surface obtained from bare a-InGaZnO4 by exchanging 3.4 O per nm² for 2 F apiece, lateral cell area of 1.16 nm²
functional: r²SCAN+rVV10
remark: a rebuilt layer, which a real surface needn't reach; one patch of a glass that a learned potential made
shift of the vacuum level from the unmodified surface, relative to the potential deep in the slab: 0.83 eV

Si(100)-(2×1), with one H on each dimer atom, after replacing 0.8 H per nm² by Cl, 1.18 nm² cell
functional: rev-vdW-DF2//r²SCAN+rVV10
remark: r2SCAN+rVV10 missed its lab check on level shifts
shift of the vacuum level from the unmodified surface, relative to the potential deep in the slab: 0.20 eV

hydroxylated monoclinic HfO2(001), with 7.6 bridging OH per nm², after adsorbing 3.8 HCl per nm², 1.05 nm² cell
functional: rev-vdW-DF2//r²SCAN+rVV10
shift of the vacuum level from the unmodified surface, relative to the potential deep in the slab: 1.13 eV

fluorinated α-Al2O3(0001), with 15.3 bridging F per nm², after replacing 4.4 O per nm² by 2 F each, lateral cell area of 1.37 nm²
functional: HSE06//r²SCAN+rVV10
remark: a rebuilt layer, which a real surface needn't reach
shift of the vacuum level from the unmodified surface, relative to the potential deep in the slab: 0.92 eV

Si0.5Ge0.5(100)-(2×1), each dimer atom carrying one H, after 0.8 HCl per nm² have adsorbed, lateral cell area of 1.23 nm²
functional: r²SCAN+rVV10
remark: a rebuilt layer, which a real surface needn't reach; one random arrangement of the alloy; this method missed its lab check on level shifts
shift of the vacuum level from the unmodified surface, relative to the potential deep in the slab: 0.19 eV

bixbyite-type In2O3(111) with 6.8 HF per nm² adsorbed on the clean surface, lateral cell area of 1.78 nm²
functional: RPBE//r²SCAN+rVV10
remark: a rebuilt layer, which a real surface needn't reach
shift of the vacuum level from the unmodified surface, relative to the potential deep in the slab: 0.08 eV

1L-MoS2 after adsorption of 2.9 O/nm², lateral cell area of 1.40 nm²
functional: HSE06//r²SCAN+rVV10
remark: this coverage is unstable against its neighbours, or a lower structure was missed
shift of the vacuum level from the unmodified surface, relative to the potential deep in the slab: 1.13 eV

initially bare α-quartz SiO2(0001), closed by siloxane bridges, after adsorbing 4.9 HCl per nm², 1.44 nm² cell
functional: RPBE//r²SCAN+rVV10
remark: a rebuilt layer, which a real surface needn't reach
shift of the vacuum level from the unmodified surface, relative to the potential deep in the slab: -0.58 eV

pristine AlN(10-10) after adsorption of 6.5 HCl/nm², lateral cell area of 0.93 nm²
functional: RPBE//r²SCAN+rVV10
shift of the vacuum level from the unmodified surface, relative to the potential deep in the slab: 2.19 eV

anatase-phase TiO2(101) slab, bare at the start, after O → 2 Cl replacement at 5.2 O sites per nm², lateral cell area of 1.16 nm²
functional: r²SCAN+rVV10
shift of the vacuum level from the unmodified surface, relative to the potential deep in the slab: 1.47 eV

a rearranged form of bare β-Ga2O3(010), after adsorbing 5.1 HBr per nm², 1.37 nm² cell
functional: rev-vdW-DF2//r²SCAN+rVV10
remark: a rebuilt layer, which a real surface needn't reach
shift of the vacuum level from the unmodified surface, relative to the potential deep in the slab: -0.52 eV

pristine monoclinic ZrO2(-111) slab after adding 0.8 HBr per nm² as adsorbate, lateral cell area of 1.33 nm²
functional: rev-vdW-DF2//r²SCAN+rVV10
shift of the vacuum level from the unmodified surface, relative to the potential deep in the slab: 0.16 eV

β-Si3N4(0001) carrying NH2 at 6.0 per nm² and NH at 6.0 per nm², with 0.7 NH2 per nm² converted to F, lateral cell area of 1.50 nm²
functional: HSE06//r²SCAN+rVV10
shift of the vacuum level from the unmodified surface, relative to the potential deep in the slab: 0.19 eV